antipolar o-ZrO₂ (100) film (Pbca, freestanding, 6 cation layers thick), indexed with a = 10.1 Å, b = 5.3 Å, c = 5.1 Å, 1 × (O → 2 F) per 27 Å² surface cell on each side; r²SCAN+rVV10 (remark: not checked against measurements; the bare film is only metastable); energy change from the bare film (per O replaced by 2 F, taking up HF and giving off H2O, negative if favorable) -2.661 eV; change in ionisation energy from the bare film (from the bulk band edge, mean of both faces) 1.23 eV
elementary step *SiHCl₃ → *SiHCl₂ + *Cl on Si-terminated C54-TiSi₂(111) in the presence of 8.8 preadsorbed CH₃ per nm², lateral cell area: 1.36 nm²; RPBE//rev-vdW-DF2 (remark: the surface itself rearranges; the layer rearranges into a higher form than its reference, and a lower one may exist; may include a further rebuilding of the surface; a lower path may have been missed); energy of the transition state relative to the gas-phase reactant 3.31 eV
hydroxylated cubic bixbyite Y₂O₃(111) (3.1 bridging OH/nm²), O atom (in CH3O3S; bonded to S, and to Y of the surface; one of 3 alike) of the adsorbed product of the step OH* + MeSO3H → O3SMe* + H2O, adsorbed at a surface density of 0.52 × 10¹⁴ per cm²; r²SCAN ΔSCF on r²SCAN+rVV10 geometries (remark: its lab check passed, but had no case like this; the product may have lower forms); core-level O 1s binding energy (from the vacuum level of the adsorbate-free surface, calibrated to one measured line) 536.76 eV; core-level O 1s binding-energy shift (relative to the substrate's own line) 3.86 eV; initial-state part of the O 1s shift (relative to the substrate's own line) 2.44 eV; final-state (screening) part of the O 1s shift (relative to the substrate's own line) 1.42 eV
amorphous 1:4:1 indium-gallium-zinc oxide, O atom (bonded to 1 In, 2 Ga and 1 Zn; 3.35 Å from the defect) at an O vacancy (charge 0; the missing O was bonded to 2 Ga and 1 Zn; nearest metals Ga at 1.6 Å, Zn at 1.7 Å, Ga at 2.2 Å, Ga at 2.6 Å and In at 3.3 Å); r2SCAN (remark: such values missed their lab check; a learned potential made the glass); quadrupole coupling C_Q of ¹⁷O -1.49 MHz; field-gradient asymmetry η 0.38
the reaction Cu(hfac)(vtms)* → Cu(vtms)* + hfac* on Al-terminated θ-CuAl2(001) precovered with 1.6 hfac per nm², 1.83 nm² cell, hfac: hexafluoroacetylacetonate, vtms: vinyltrimethylsilane, SiC5H12; RPBE//rev-vdW-DF2 (remark: the layer rearranges into a higher form than its reference, and a lower one may exist); energy of the transition state relative to the gas-phase reactant 1.32 eV
one additional N atom incorporated in an amorphous Ta₇₅Si₂₅ matrix, mean of the per-cell values; r²SCAN on a learned potential's geometries (remark: a learned potential made the glass); mean hop length along the easiest endless path 1.5 Å
HZO in Pc, F_{O}-La_{Hf} complex, polar orthorhombic phase, Hf and Zr in alternate (001) planes, charge +1, spin 1/2, on the O site with 1 Hf and 2 Zr at a mean 2.11 Å, about C1 symmetry, nucleus: Hf with 7 O at 2.02 to 2.27 Å, 2.1 Å from the atom with the most spin; PBEsol on HSE06 geometries (remark: a lower, rearranged state exists); net spin on the atom (in its Voronoi cell) -0.008 electrons
hafnium monocarbide in Fm3̄m, Inᵢ diffusion; RPBE on r²SCAN geometries (remark: not checked against measurements); migration barrier (in all three dimensions) 3.09 eV; solution energy at the highest saddle (against bulk In) 12.79 eV; energy of the true interstitial above the lowest form, where it takes a host atom's site 1.66 eV; migration barrier as a true interstitial, never resting on a host atom's site 1.44 eV